* self-trapped holes (a peroxide at charge +2) in amorphous In-Ga-Zn oxide (In:Ga:Zn = 2:1:1), mean over sites at the top of the valence band, Fermi level at the conduction band minimum, against the perfect film: DD-PBE0 (remark: a learned potential made the glass; not checked against measurements, and a related check on crystals missed) energy required to form the defect in charge state +2 3.51 eV
* Al(CH3)Cl/Rh(111) adsorption system: RPBE//rev-vdW-DF2 (remark: the same calculation in rev-vdW-DF2 missed its lab check; some starts fell apart, so it may be short-lived) energy of formation from Al(s), CH4(g), HCl(g) and H2(g) -1.61 eV
* N_O in amorphous In-Ga oxide (In:Ga = 3:1), averaged over 6 defect sites whose anion is coordinated to 3 In and 1 Ga, electron chemical potential at the CBM, atomic reservoirs ½N2 and ½O2: HSE06 (remark: a learned potential made the glass; not checked against measurements, and a related check on crystals missed) energy required to form the defect in charge state -1 3.96 eV
* CH2CHCHC bound to the silicon-terminated (10-11) face of hexagonal-phase MoSi2: optB88-vdW//rev-vdW-DF2 (remark: the same calculation in rev-vdW-DF2 missed its lab check) formation energy referenced to gas-phase CH4 and H2 4.11 eV
* SiBrI adsorbed on Si-terminated TaSi2(10-12): RPBE//rev-vdW-DF2 (remark: the same calculation in rev-vdW-DF2 missed its lab check; some starts fell apart, so it may be short-lived) formation energy with HBr(g), SiH4(g), HI(g) and H2(g) as reference species -1.38 eV
* interstitially incorporated O2 molecule in underdense amorphous InGaZnO4 (density 5.53 g cm⁻³), adjacent to a void, where the charge 0 state is a triplet O2 molecule with no metal bound to either O, Fermi energy at the conduction band edge, relative to gaseous O2: HISS (remark: a learned potential made the glass; not checked against measurements, and a related check on crystals missed; without dispersion; one site in one model; includes a lasting rearrangement of the glass) energy required to form the defect in charge state -2 -1.03 eV
* N on O's site in amorphous In-Ga-Zn oxide (In:Ga:Zn = 1:3:2), at an O site originally bonded to Ga at 1.85 Å, Ga at 1.87 Å, Ga at 1.89 Å, Fermi level at the conduction band minimum, against ½N2 and ½O2: DD-PBE0 (remark: a learned potential made the glass; not checked against measurements, and a related check on crystals missed; a single hole may be bound too weakly; one site in one model) energy required to form the defect in charge state 0 4.45 eV
* O at an interstitial site in amorphous In-Ga oxide (In:Ga = 1:2 at. ratio), where, in charge state 0, a peroxide bond joins an O with 1.90 and 2.05 Å bonds to Ga and an O with 1.97 and 2.01 Å bonds to Ga, E_F at the conduction band bottom, referenced to half the energy of O2: HSE06 (relaxed in HSE06) (remark: a learned potential made the glass; not checked against measurements, and a related check on crystals missed; one site in one model; includes a lasting rearrangement of the glass) energy required to form the defect in charge state 0 1.30 eV
* CH3CH2C adsorbate on a Si/Ti-terminated (131) slab of C54-type TiSi2 (bulk axes a < b < c): rev-vdW-DF2 (remark: this method missed its lab check) formation energy referenced to gas-phase CH4 and H2 1.78 eV
* adsorbed hydrogen atom on a ruthenium (0001) surface already carrying 1.9 cyclopentadienyl ligands per square nanometer, lateral cell area: 1.59 nm²: rev-vdW-DF2 (remark: this method missed its lab check on clean surfaces) reaction energy of formation from gaseous H2 -0.59 eV
* H_i near the a-HfO2/a-InGaZn4O7 interface, 0.7 Å deep in amorphous HfO2 measured from interface 2, site bonded to 1 O for charge +1 and to 1 In + 1 Zn for charge -1, Fermi level at the VBM of amorphous InGaZn4O7, H2 molecules as reservoir: HISS (remark: one site in one model; not checked against measurements) formation energy of the +1 charge state -4.24 eV
* Cl_O in amorphous In-Zn oxide (In:Zn = 1:1), mean over sites, Fermi level at the conduction band minimum, against ½Cl2 and ½O2: DD-PBE0 (remark: a learned potential made the glass; not checked against measurements; the sites that gave a value needn't be typical; some sites trap no further electrons; some of its traps are shallow in r2SCAN, and may ionise in a larger cell) energy required to form the defect in charge state -1 3.03 eV
* NHN adsorbed on Ni(111): optB88-vdW//rev-vdW-DF2 (remark: the same calculation in rev-vdW-DF2 missed its lab check) formation energy referenced to gas-phase NH3 and H2 1.66 eV
* F interstitial in 1:1:2 (In:Ga:Zn) amorphous In-Ga-Zn oxide, site of a threefold-coordinated fluoride anion at charge -1, F bound to Zn at 2.27 Å and In at 2.29 and 2.31 Å, E_F at the bottom of the conduction band, with respect to ½F2: r²SCAN (remark: a learned potential made the glass; not checked against measurements; one site in one model) energy required to form the defect in charge state -1 -3.26 eV
* CH3CH2CH2 on the Ni/Si-terminated NiSi(010) surface (b < a < c setting): r2SCAN+rVV10//rev-vdW-DF2 (remark: the same calculation in rev-vdW-DF2 missed its lab check) formation energy referenced to gas-phase CH4 and H2 0.92 eV
* CH3CH adsorbed on Mo(110): optB88-vdW//rev-vdW-DF2 (remark: the same calculation in rev-vdW-DF2 missed its lab check) formation energy referenced to gas-phase CH4 and H2 0.84 eV